Simulation summary

An ultrathin sheet of GeSb2Se4 (R3m) (2-layer slab) was studied in rev-vdW-DF2 (remark: doubtful), where its work function equals 4.66 eV. Within LDA, the (1 0 0) surface of zirconium monogermanide (Pnma) (3.5-Å-thick slab) is found to have a work function of 3.46 eV. Within PBE, a (100) film of ReCoB (about 8 Å thick, with Au for the outermost Co) is found to have a work function of 5.27 eV. The (1 1 0) surface of FeCoB (Fmmm) (3.6-Å-thick slab) was studied in PBE, where its work function equals 4.04 eV. The (10-10) surface of CoFe (R-3m) (3.6-Å-thick slab) was studied in PBEsol, where its work function equals 4.65 eV. A (110) film of MnCo2Si (about 8 Å thick, with Fe for the outermost Co) was studied in r2SCAN (remark: doubtful), where its work function equals 4.53 eV. Within PBE, the (10-11) surface of epsilon-iron (11.2-Å-thick slab) (remark: doubtful) is found to have a work function of 5.04 eV. Measurements on Fe (α, Im-3m) find a work function of 4.5 eV (polycrystal, Richardson value with fitted prefactor, thermionic emission). The (1 1 0) surface of Ni2AlSb (Pmm2) (4.8-Å-thick slab) was studied in PBE, where its work function equals 4.40 eV. A (311) film of Pd (about 10 Å thick, with Cu for the outermost Pd) was studied in PBEsol, where its work function equals 4.90 eV. Within PBE, the (0 0 1) surface of rock salt yttrium antimonide (Fm-3m) (9.2-Å-thick slab) is found to have a work function of 3.67 eV. A sheet of TiGeS2Se2 was studied in LDA (remark: doubtful), where its work function equals 6.08 eV. A gallium-on-tin substitution in a sheet of SnCuO2 (dopant: Ga, 25%) was studied in PBE (remark: doubtful), where its work function equals 4.40 eV. Within r²SCAN+rVV10, a sheet of HfSnS2Se2 (Pm) (2 layers) (remark: doubtful) is found to have a work function of 6.09 eV. Within PBEsol, the (1 1 0) surface of TiNbSi4 (F222) (8.3-Å-thick slab) is found to have a work function of 4.27 eV. The (11-20) surface of Ag2Al5 (R-3m) (5.7-Å-thick slab) was studied in r2SCAN, where its work function equals 4.22 eV. Within PBEsol, the (110) surface of CoCuAl2 (P4/mmm) (4.0 Å film) is found to have a work function of 4.76 eV.